Al_Pt in the outermost atomic layer of Pt(111) was studied in BEEF-vdW on rescaled rev-vdW-DF2 geometries (remark: the same calculation in rev-vdW-DF2 missed its lab check on pure metals), where its substitution energy (Al taken from solid Al, Pt returned to solid Pt) equals -2.39 eV and its segregation energy (from the like site 4.6 Å deep, negative if this site is favored) equals 0.41 eV. substitutional I at the Si site 5.0 Å below the Ni/Si-terminated NiSi(010) surface (indexed with b < a < c) was studied in BEEF-vdW on rescaled rev-vdW-DF2 geometries (remark: the same calculation in rev-vdW-DF2 missed its lab check on pure metals), where its substitution energy (I taken from gaseous HI minus ½ H2, Si returned to solid Si) equals 3.67 eV. C_Ir in IrSi(011) (Si-terminated, site depth 0.6 Å) (cell edges b₀ < a₀ < c₀, C sits off the site in the optimized structure) was studied in r²SCAN+rVV10 on rescaled rev-vdW-DF2 geometries (remark: the same calculation in rev-vdW-DF2 missed its lab check on pure metals), where its substitution energy (C taken from gaseous CH4 minus 2 H2, Ir returned to solid Ir) equals 4.28 eV. F-substituted tetragonal MoSi$_{2}$(110) (one Mo site, 4.6 Å below the Mo/Si-terminated surface) (F displaced from the lattice site after relaxation) was studied in rev-vdW-DF2 (remark: this method missed its lab check on pure metals), where its substitution energy (F taken from gaseous HF minus ½ H2, Mo returned to solid Mo) equals 4.28 eV.